Computed values

Task: estimate the PBE result for monoclinic CoAsP [P2_1] (-1.2% biaxial strain in the (001) plane).
Answer: longest distance from P to its first shell of neighbours 2.407 Å

Q: What does HSE06@PBE give for monoclinic Mo2SSe2Te [P2_1/m] (+2.4% biaxial strain in the (001) plane, other dimensions held)?
A: The computed smallest direct gap is 1.656 eV.